{"formula": "Ru diffusion along the Σ5 (001) twist grain boundary in fcc Rh", "xc": "PBEsol", "remark": "the same calculation in r2SCAN missed its lab check", "activation energy including any defect formation (along [-130]) [eV]": 2.27}
{"formula": "Hf migration along the hcp Ru (11-22)[1-100] symmetric tilt GB", "xc": "RPBE", "remark": "the same calculation in r2SCAN missed its lab check", "activation energy including any defect formation (along [1-100]) [eV]": 3.95, "activation energy including any defect formation (along [11-2-3]) [eV]": 3.45, "activation energy in the easiest direction minus the bulk's [eV]": -1.06, "activation energy in the easiest direction minus the bulk's, plus the segregation energy [eV]": -1.58}
{"formula": "carbon migration along a Σ5 [001](210) symmetric tilt grain boundary of bcc-W", "xc": "r²SCAN", "remark": "this method missed its lab check", "activation energy including any defect formation (along [1-20]) [eV]": 2.08}
{"formula": "Cl diffusion along the Σ13 (431)[-111] symmetric tilt grain boundary in fcc Cu", "xc": "PBEsol", "remark": "the same calculation in r2SCAN missed its lab check", "activation energy including any defect formation (along [-111]) [eV]": 1.37, "activation energy including any defect formation (along [2-57]) [eV]": 1.37}
{"formula": "Sn bulk diffusion in Mo (bcc)", "xc": "PBEsol", "remark": "the same calculation in r2SCAN missed its lab check", "activation energy including any defect formation [eV]": 3.99}
{"formula": "C interface diffusion at the Cu(111) ∥ TaN(0001) CSL interface (WC-type TaN, N termination)", "case": "commensurate 4:3 interface supercell, rotated 30°, TaN strained -0.6%/-0.6%", "xc": "RPBE", "remark": "the same calculation in r2SCAN missed its lab check; an idealized interface", "activation energy including any defect formation (along [-101]) [eV]": 1.16, "activation energy including any defect formation (along [1-21]) [eV]": 1.16, "activation energy in the easiest direction minus the bulk's [eV]": 0.10, "activation energy in the easiest direction minus the bulk's, plus the segregation energy [eV]": -0.21}
{"formula": "Ti migration along the fcc Ir Σ11 (113)[1-10] symmetric tilt GB", "xc": "RPBE", "remark": "the same calculation in r2SCAN missed its lab check", "activation energy including any defect formation (along [1-10]) [eV]": 2.50, "activation energy including any defect formation (along [33-2]) [eV]": 3.50, "activation energy in the easiest direction minus the bulk's [eV]": -1.65, "activation energy in the easiest direction minus the bulk's, plus the segregation energy [eV]": -1.65}